DFT results

amorphous InGaZnO4 of low density (5.24 g/cm³), Zn atom (neighbours O at 1.88, 2.02 and 2.22 Å; H at 1.60 Å; nearest metal Zn at 2.92 Å; 1.6 Å from the defect) at interstitial H (charge -1; as H on metal; nearest metals Zn at 1.6 Å, Zn at 2.6 Å, Ga at 2.7 Å, Zn at 3.1 Å and In at 3.1 Å) by r2SCAN (remark: not checked against measurements; a learned potential made the glass; usually not the lowest form at this charge; without the cell's charged background, about 0.2 eV higher per unit of positive charge; with the core hole its sign may differ) => ΔEB(Zn 1s, initial state) with respect to the pristine-film Zn average 0.03 eV, initial-state Zn 1s core-level binding energy shift relative to the same atom in the defect-free structure -0.12 eV